Calculations on CsInO2 (space group P63/mmc, #194) with r2SCAN+rVV10 yield a density of 6.95 g/cm³, an energy above competing phases of 19 meV/atom and a cohesive energy of 4.01 eV/atom. Calculations on SbAsSe3 (space group P21/c, #14) with r2SCAN+rVV10 yield a calculated band gap of 1.35 eV. With HSE06 defect energies in mass action, we obtain for WSe2 (dopant: Ta, doping density: 10^19.4/cm³, growth: 1100 °C at anion share 0.6) a log10 of the holes per cm³ of 18.45 and a supersaturation of -1.00 eV. Calculations on NaBa3TaO6 (space group R-3c, #167) with the study of doping limits (r2SCAN, against HSE06's band edges) yield a p-type doping limit above the valence-band top of 0.81 eV and a n-type doping limit below the conduction-band bottom of 0.14 eV. With r²SCAN, we obtain for H in an interstitial position (H_i) in Lu5Pd4 (space group I4/mmm, #139) a binding energy of one added H atom of 1.17 eV, a volume that one added H atom takes up of -2.0 Å³ and a change of the cell's net moment with one H atom added of 0.00 μB. Calculations on Ca3PF3 (space group Pm-3m, #221) with r2SCAN+rVV10 yield a magnetic moment of 0.00 μB per atom. With r²SCAN, we obtain for Ac3Mg3Ni2Ag (space group P-62m, #189) a formation energy of -0.20 eV per atom. With HSE (25% exact exchange, 33% in cubic BN) defect energies in mass action, we obtain for BAs (dopant: Be, doping density: 10^18/cm³, growth: 900 °C at anion share 1) a log10 of the holes per cm³ of 17.84, a log10 of the solubility per cm³ of 18.97 and a supersaturation of -0.456 eV. With HSE06, we obtain for Pb2OF2 (space group P42/nmc) a calculated least direct gap of 4.09 eV. With r²SCAN, we obtain for cadmium cobaltite spinel a volume of 10.4 Å³ per atom. Calculations on SrGaGeH (space group P3m1, #156) with HSE06 yield a calculated band gap of 1.04 eV. Calculations on Ag9GaS6 (space group P213) with HSE06 yield a calculated band gap of 1.46 eV. With r2SCAN+rVV10, we obtain for BaNiPb3 (space group I4mm) a formation energy of -0.38 eV per atom. Calculations on Tm3Cu4Si4 (space group Immm, #71) with r²SCAN yield a density of 8.19 g/cm³, an energy above competing phases of -11 meV/atom and a states at Fermi level of 0.20 per eV per atom. With PBE, we obtain for ScRe (space group Pm-3m, #221) a formation energy of 0.21 eV per atom. Calculations on the C-Si defect in Al18Ga18N36 with HSE06 momentum matrix elements and transition energies yield a radiative electron capture coefficient of 3.87 10⁻¹³ cm³/s. With r²SCAN, we obtain for Ca2TiO4 (space group P21/c, #14) a volume of 12.4 Å³ per atom. Calculations on IrCu6Ga (space group Fm-3m) with r²SCAN yield a density of 10.91 g/cm³, an energy above competing phases of 99 meV/atom, a cohesive energy of 4.18 eV/atom and a states at Fermi level of 0.33 per eV per atom. Calculations on the (20-1) surface of AcIr3B2 (space group C2/m) with r²SCAN yield a surface energy of 1.35 J/m². Calculations on Zn knocked out of GaN at −1% strain with PBEsol Born-Oppenheimer dynamics with relativistic knock-on kinematics yield a least electron energy that displaces of 328 keV. With HSE with exchange set by host (25% Si, 33% Ge), we obtain for Si, doped with 10^20.2 cm⁻³ B, grown at 1100 °C a log10 of the holes per cm³ of 20.20, an acceptor level of 0.0283 eV and a supersaturation of 0.381 eV. With r2SCAN, against HSE06's band edges, we obtain for a Be-for-Al substitution (Be_Al) in ordered AlAs0.8P0.2 (space group Cmc21, #36) a defect's donor level, below the conduction-band bottom of 2.44 eV. With HSE (33% exact exchange) defect energies with mass action, we obtain for CuI (dopant: Zn, doping density: 10^15/cm³, growth: 200 °C at anion share 0.85) (remark: an upper limit) a log10 of the compensating charge per cm³ of 12. With r²SCAN, we obtain for SrLaCu4 (space group P6/mmm, #191) a formation energy of -0.11 eV per atom. With PBE, we obtain for rock-salt lanthanum monosulfide a density of 5.58 g/cm³, an energy above competing phases of -270 meV/atom, a cohesive energy of 5.82 eV/atom and a states at Fermi level of 0.63 per eV per atom. Experimentally, it has a density of 5.75 g/cm³ (293 K) and a cohesive energy of 6.0961 eV per atom. With r²SCAN, we obtain for Gd2Ni2AlC (space group Immm, #71) a density of 7.37 g/cm³, an energy above competing phases of 8 meV/atom, a cohesive energy of 5.22 eV/atom and a states at Fermi level of 0.69 per eV per atom. Calculations on Me3GeNMe2 at 130 °C with B3LYP-D3(BJ) yield a saddle energy on oxide of 0.00 eV and a reaction energy on oxide of -0.65 eV. Calculations on LiBO2 (space group I-42d) with r²SCAN yield a hole self-trapping energy of 0.90 eV and a depth of the self-trapped hole's level of 2.57 eV. Calculations on 1000 °C-grown ZnTe + 5% CdTe alloy (anion share 0.4, P dopant at 10^19.9 atoms/cm³) with VASP (PBEsol) yield a log10 of the holes per cm³ of 19.90, a log10 of the compensating charge per cm³ of 15.05 and a supersaturation of -0.163 eV. With B3LYP-D3(BJ) energies with OrbMol vibrations in transition-state theory, we obtain for Ge(CF)2Cl2 in a process run at 130 °C a log10 of the selectivity for oxide of -4.20. With r²SCAN, we obtain for a (001)-oriented surface of TaAs (tantalum arsenide) (space group I41md, #109) a surface energy of 2.32 J/m². Calculations on SrNb2O3(PO4)2 (space group C2, #5) (non-spin-polarized) with r²SCAN yield a density of 3.99 g/cm³ and a cohesive energy of 6.13 eV/atom.